Calculated properties

r2SCAN meta-GGA gives an O atom (neighbours Zn at 1.92 Å (which has 3 O), Ga at 1.93 Å (4 O), Zn at 2.11 Å (5 O), In at 2.17 Å (6 O); 2.55 Å from the defect) at an O vacancy holding one H (charge -1; as H on metal; the missing O was bonded to 1 In, 1 Ga and 2 Zn; nearest metals In at 1.7 Å, Zn at 2.1 Å, Zn at 2.2 Å, Ga at 2.6 Å and Ga at 3.5 Å) in non-crystalline In–Ga–Zn oxide with [In]:[Ga]:[Zn] = 1:1:2 (remark: such values missed their lab check; a learned potential made the glass; metals trap two of the electrons, and in HSE06 such forms are almost never as stable as charge +1; the sign means little, as η is near 1) a ¹⁷O quadrupolar coupling constant C_Q of -1.88 MHz and an EFG tensor asymmetry of 0.85. r2SCAN meta-GGA predicts that an O atom (bonded to 2 In, 1 Ga and 1 Zn; 3.24 Å from the defect) at an O vacancy (charge 0; the missing O was bonded to 1 In, 1 Ga and 1 Zn; nearest metals Zn at 2.1 Å, In at 2.3 Å, Ga at 2.5 Å, Ga at 2.6 Å and Zn at 3.2 Å) in non-crystalline In–Ga–Zn oxide with [In]:[Ga]:[Zn] = 3:2:1 (remark: such values missed their lab check; a learned potential made the glass) has a ¹⁷O quadrupolar coupling constant C_Q of 2.68 MHz and an EFG tensor asymmetry of 0.09. LAK on r²SCAN geometries gives an O atom (bonded to 2 In and 1 Ga; 2.80 Å from the defect) at an O vacancy holding one H (charge +1; as H on metal; the missing O was bonded to 2 In and 1 Ga; nearest metals Ga at 1.9 Å, In at 2.3 Å, In at 2.6 Å, In at 3.2 Å and In at 3.4 Å) in amorphous In-Ga oxide (In:Ga = 2:1) (remark: such values missed their lab check; a learned potential made the glass) a ¹⁷O quadrupolar coupling constant C_Q of 6.00 MHz. HSE06 on r²SCAN geometries predicts that an O atom (bonded to 2 In and 2 Zn at 1.95 to 2.21 Å) in amorphous In-Zn oxide (In:Zn = 1:1) (defect-free, quenched sample 7) (remark: such values missed their lab check; a learned potential made the glass) has a ¹⁷O quadrupolar coupling constant C_Q of 3.24 MHz. LAK on r²SCAN geometries predicts that an O atom (bonded to 3 In; 3.41 Å from the defect) at an O vacancy (charge +2; the missing O was bonded to 4 In; nearest metals In at 2.2 Å, In at 2.6 Å, In at 2.7 Å, In at 2.8 Å and In at 3.6 Å) in amorphous In2O3 (remark: such values missed their lab check; a learned potential made the glass; includes a lasting rearrangement of the glass) has a ¹⁷O quadrupolar coupling constant C_Q of 5.23 MHz. HSE06 on r²SCAN geometries predicts that an O atom (bonded to 1 In and 2 Ga; 3.39 Å from the defect) at an O vacancy holding one H (charge -1; as H on metal; the missing O was bonded to 1 In and 2 Ga; nearest metals Ga at 1.7 Å, In at 1.8 Å, Ga at 2.1 Å, Ga at 3.0 Å and Ga at 3.5 Å) in non-crystalline In–Ga–Zn oxide with [In]:[Ga]:[Zn] = 2:3:1 (remark: such values missed their lab check; a learned potential made the glass; the structure isn't a minimum in HSE06; metals trap two of the electrons, and in HSE06 such forms are almost never as stable as charge +1; includes a lasting rearrangement of the glass) has a ¹⁷O quadrupolar coupling constant C_Q of 5.26 MHz. r2SCAN meta-GGA gives an O atom (bonded to 3 Ga; 3.73 Å from the defect) at interstitial H (charge +1; as a hydroxyl; nearest metals Ga at 2.3 Å, Ga at 2.8 Å, Ga at 2.9 Å, Zn at 2.9 Å and Ga at 3.1 Å) in amorphous Ga-Zn oxide (Ga:Zn = 5:1) (remark: such values missed their lab check; a learned potential made the glass) a ¹⁷O quadrupolar coupling constant C_Q of 4.94 MHz and an EFG tensor asymmetry of 0.80. HSE06 on r²SCAN geometries gives an O atom (bonded to 1 In and 2 Ga at 1.82 to 2.12 Å) (the higher in coupling of 2 such) in amorphous indium-gallium oxide (1:2 In:Ga) (quenched, defect-free, sample ID 6) (remark: such values missed their lab check; a learned potential made the glass) a ¹⁷O quadrupolar coupling constant C_Q of 5.43 MHz. LAK on r²SCAN geometries gives an O atom (bonded to 3 In; 2.75 Å from the defect) at an O vacancy (charge 0; the missing O was bonded to 3 In; nearest metals In at 1.6 Å, In at 2.2 Å, In at 2.6 Å, In at 2.8 Å and Ga at 3.0 Å) in amorphous In-Ga oxide (In:Ga = 3:1) (remark: such values missed their lab check; a learned potential made the glass) a ¹⁷O quadrupolar coupling constant C_Q of 4.91 MHz. HSE06 on r²SCAN geometries gives an O atom (bonded to 4 In; 2.74 Å from the defect) at an O vacancy (charge 0; the missing O was bonded to 3 In and 1 Zn; nearest metals In at 1.6 Å, In at 2.1 Å, In at 2.4 Å, Zn at 2.7 Å and In at 3.7 Å) in amorphous indium-zinc oxide (2:1 In:Zn) (remark: such values missed their lab check; a learned potential made the glass; it may ionize in a larger cell) a ¹⁷O quadrupolar coupling constant C_Q of 1.84 MHz. r2SCAN meta-GGA gives an O atom (bonded to 3 In and 1 Zn; to 4 In without the defect; 2.65 Å from the defect) at an O vacancy holding one H (charge -1; as H on metal; the missing O was bonded to 2 In and 2 Zn; nearest metals Zn at 1.7 Å, Zn at 2.0 Å, In at 2.3 Å, In at 2.4 Å and Ga at 3.5 Å) in non-crystalline In–Ga–Zn oxide with [In]:[Ga]:[Zn] = 5:1:3 (remark: such values missed their lab check; a learned potential made the glass; it may ionize in a larger cell; metals trap two of the electrons, and in HSE06 such forms are almost never as stable as charge +1) a ¹⁷O quadrupolar coupling constant C_Q of -3.18 MHz and an EFG tensor asymmetry of 0.58. r2SCAN meta-GGA gives an O atom (bonded to 2 Ga and 1 Zn at 1.85 to 2.12 Å) in non-crystalline In–Ga–Zn oxide with [In]:[Ga]:[Zn] = 1:3:6 (quenched, defect-free, sample ID 8) (remark: such values missed their lab check; a learned potential made the glass) a ¹⁷O quadrupolar coupling constant C_Q of 4.39 MHz and an EFG tensor asymmetry of 0.81. HSE06 on r²SCAN geometries predicts that an O atom (bonded to 1 In, 2 Ga and 1 Zn; 2.51 Å from the defect) at an O vacancy holding one H (charge -1; as H on metal; the missing O was bonded to 1 In, 1 Ga and 1 Zn; nearest metals Zn at 2.2 Å, Ga at 2.2 Å, In at 2.5 Å, Ga at 2.8 Å and Zn at 3.1 Å) in non-crystalline In–Ga–Zn oxide with [In]:[Ga]:[Zn] = 1:4:1 (remark: such values missed their lab check; a learned potential made the glass; it may ionize in a larger cell; metals trap two of the electrons, and in HSE06 such forms are almost never as stable as charge +1) has a ¹⁷O quadrupolar coupling constant C_Q of -1.54 MHz. LAK on r²SCAN geometries predicts that an O atom (neighbours Zn at 1.98 Å (which has 4 O), In at 2.11 Å (6 O), In at 2.18 Å (6 O), In at 2.19 Å (5 O); 2.28 Å from the defect) at an O vacancy (charge +2; the missing O was bonded to 3 In and 1 Zn; nearest metals In at 2.2 Å, In at 2.4 Å, In at 2.4 Å, Zn at 2.9 Å and Ga at 3.5 Å) in non-crystalline In–Ga–Zn oxide with [In]:[Ga]:[Zn] = 2:1:1 (remark: such values missed their lab check; a learned potential made the glass; includes a lasting rearrangement of the glass; the sign means little, as η is near 1) has a ¹⁷O quadrupolar coupling constant C_Q of 1.29 MHz and an EFG tensor asymmetry of 0.98. HSE06 on r²SCAN geometries gives an O atom (bonded to 1 In and 2 Ga; 2.81 Å from the defect) at an O vacancy holding one H (charge -1; as H on metal; the missing O was bonded to 1 In and 2 Ga; nearest metals In at 1.8 Å, Ga at 2.0 Å, Ga at 2.2 Å, Ga at 3.3 Å and Ga at 3.5 Å) in amorphous indium-gallium oxide (1:5 In:Ga) (remark: such values missed their lab check; a learned potential made the glass; metals trap two of the electrons, and in HSE06 such forms are almost never as stable as charge +1) a ¹⁷O quadrupolar coupling constant C_Q of 4.72 MHz. LAK on r²SCAN geometries predicts that an O atom (bonded to 4 Ga; 3.87 Å from the defect) at an O vacancy (charge +2; the missing O was bonded to 3 Ga; nearest metals Ga at 1.6 Å, Ga at 2.1 Å, Ga at 2.2 Å, Ga at 3.1 Å and Ga at 3.3 Å) in amorphous Ga2O3 (remark: such values missed their lab check; a learned potential made the glass; includes a lasting rearrangement of the glass) has a ¹⁷O quadrupolar coupling constant C_Q of 3.56 MHz. r2SCAN meta-GGA gives an O atom (bonded to 1 Ga and 2 Zn; 2.62 Å from the defect) at interstitial H (charge -1; as H on metal; nearest metals Ga at 1.7 Å, Zn at 1.7 Å, Ga at 2.6 Å, Zn at 2.9 Å and Zn at 3.3 Å) in amorphous gallium-zinc oxide (1:2 Ga:Zn) (remark: such values missed their lab check; a learned potential made the glass; usually not the lowest form at this charge) a ¹⁷O quadrupolar coupling constant C_Q of 5.22 MHz and an EFG tensor asymmetry of 0.49. HSE06 on r²SCAN geometries gives an O atom (bonded to 2 Ga and 2 Zn at 1.86 to 2.48 Å) in amorphous gallium-zinc oxide (1:1 Ga:Zn) (quenched, defect-free, sample ID 5) (remark: such values missed their lab check; a learned potential made the glass; the sign means little, as η is near 1) a ¹⁷O quadrupolar coupling constant C_Q of 3.67 MHz. r2SCAN meta-GGA gives an O atom (bonded to 4 Zn; 3.16 Å from the defect) at an O vacancy (charge 0; the missing O was bonded to 1 Ga and 3 Zn; nearest metals Zn at 1.5 Å, Zn at 1.6 Å, Zn at 1.6 Å, Ga at 2.6 Å and Zn at 3.2 Å) in amorphous gallium-zinc oxide (1:5 Ga:Zn) (remark: such values missed their lab check; a learned potential made the glass) a ¹⁷O quadrupolar coupling constant C_Q of -2.09 MHz and an EFG tensor asymmetry of 0.16. r2SCAN meta-GGA gives an O atom (bonded to 4 Zn; 3.14 Å from the defect) at an O vacancy with one H 3.9 Å away (charge -1; as H on metal; the missing O was bonded to 1 In and 3 Zn; the metals nearest to the vacant site are In at 1.7 Å, Zn at 1.8 Å, In at 2.4 Å, In at 2.5 Å and Zn at 3.2 Å) in amorphous indium-zinc oxide (1:2 In:Zn) (remark: such values missed their lab check; a learned potential made the glass; it may ionize in a larger cell; metals trap two of the electrons, and in HSE06 such forms are almost never as stable as charge +1; includes a lasting rearrangement of the glass) a ¹⁷O quadrupolar coupling constant C_Q of -1.55 MHz and an EFG tensor asymmetry of 0.03. HSE06 on r²SCAN geometries predicts that an O atom (bonded to 1 Ga and 3 Zn at 1.87 to 2.05 Å) in amorphous gallium-zinc oxide (2:1 Ga:Zn) (quenched, defect-free, sample ID 4) (remark: such values missed their lab check; a learned potential made the glass; the sign means little, as η is near 1) has a ¹⁷O quadrupolar coupling constant C_Q of -1.85 MHz. r2SCAN meta-GGA gives an O atom (bonded to 2 In, 1 Ga and 1 Zn at 1.86 to 2.20 Å) in non-crystalline In–Ga–Zn oxide with [In]:[Ga]:[Zn] = 2:1:2 (quenched, defect-free, sample ID 5) (remark: such values missed their lab check; a learned potential made the glass) a ¹⁷O quadrupolar coupling constant C_Q of -1.59 MHz and an EFG tensor asymmetry of 0.86. HSE06 on r²SCAN geometries predicts that an O atom (bonded to 1 In and 3 Zn; to 1 In and 2 Zn without the defect; 3.93 Å from the defect) at interstitial H (charge +1; as a hydroxyl; nearest metals Zn at 2.2 Å, In at 2.5 Å, Zn at 2.5 Å, In at 2.5 Å and In at 2.6 Å) in amorphous In-Ga-Zn oxide (In:Ga:Zn = 5:1:6) (remark: such values missed their lab check; a learned potential made the glass) has a ¹⁷O quadrupolar coupling constant C_Q of -3.19 MHz. HSE06 on r²SCAN geometries predicts that an O atom (bonded to 1 In, 1 Ga and 2 Zn; to 1 Ga and 2 Zn without the defect; 3.26 Å from the defect) at interstitial H (charge +1; as a hydroxyl; nearest metals Zn at 2.4 Å, Zn at 2.4 Å, Zn at 2.7 Å, In at 2.8 Å and Ga at 2.9 Å) in low-density a-InGaZnO4 (ρ = 5.24 g/cm³) (remark: such values missed their lab check; a learned potential made the glass; includes a lasting rearrangement of the glass) has a ¹⁷O quadrupolar coupling constant C_Q of 1.63 MHz. r2SCAN meta-GGA predicts that an O atom (bonded to 1 In, 1 Ga and 1 Zn; 2.75 Å from the defect) at interstitial H (charge -1; as H on metal; nearest metals Zn at 1.6 Å, Zn at 1.8 Å, Zn at 2.7 Å, Zn at 3.0 Å and Ga at 3.1 Å) in non-crystalline In–Ga–Zn oxide with [In]:[Ga]:[Zn] = 1:1:4 (remark: such values missed their lab check; a learned potential made the glass; usually not the lowest form at this charge) has a ¹⁷O quadrupolar coupling constant C_Q of 4.26 MHz and an EFG tensor asymmetry of 0.58. HSE06 on r²SCAN geometries predicts that an O atom (neighbours Zn at 1.90 Å (which has 4 O), Zn at 1.94 Å (4 O), Zn at 1.98 Å (4 O), Zn at 2.25 Å (5 O); 2.56 Å from the defect) at interstitial H (charge -1; as H on metal; nearest metals In at 1.8 Å, Zn at 2.5 Å, Zn at 2.6 Å, Zn at 2.7 Å and Zn at 3.2 Å) in amorphous In-Zn oxide (In:Zn = 1:3) (remark: such values missed their lab check; a learned potential made the glass; usually not the lowest form at this charge) has a ¹⁷O quadrupolar coupling constant C_Q of 2.73 MHz and an EFG tensor asymmetry of 0.72. r2SCAN meta-GGA predicts that an O atom (bonded to 2 In and 1 Ga; 3.82 Å from the defect) at an O vacancy with one H 3.6 Å away (charge -1; as H on metal; the missing O was bonded to 2 In and 1 Zn; the metals nearest to the vacant site are In at 1.6 Å, In at 2.1 Å, In at 2.2 Å, Zn at 2.6 Å and Zn at 3.1 Å) in non-crystalline In–Ga–Zn oxide with [In]:[Ga]:[Zn] = 3:1:1 (remark: such values missed their lab check; a learned potential made the glass; it may ionize in a larger cell; metals trap two of the electrons, and in HSE06 such forms are almost never as stable as charge +1) has a ¹⁷O quadrupolar coupling constant C_Q of 5.43 MHz and an EFG tensor asymmetry of 0.59. HSE06 on r²SCAN geometries predicts that an O atom (bonded to 2 Ga and 1 Zn at 1.86 to 1.97 Å) in non-crystalline In–Ga–Zn oxide with [In]:[Ga]:[Zn] = 10:1:1 (quenched, defect-free, sample ID 6) (remark: such values missed their lab check; a learned potential made the glass) has a ¹⁷O quadrupolar coupling constant C_Q of 4.71 MHz. LAK on r²SCAN geometries predicts that an O atom (bonded to 2 In and 2 Ga; to 2 In and 1 Ga without the defect; 3.86 Å from the defect) at an O vacancy holding two H (charge +2; as one H on metal and a hydroxyl; the missing O was bonded to 3 Ga; nearest metals Ga at 1.9 Å, Ga at 2.0 Å, Ga at 2.4 Å, In at 3.3 Å and Ga at 3.3 Å) in amorphous indium-gallium oxide (1:1 In:Ga) (remark: such values missed their lab check; a learned potential made the glass) has a ¹⁷O quadrupolar coupling constant C_Q of 3.07 MHz.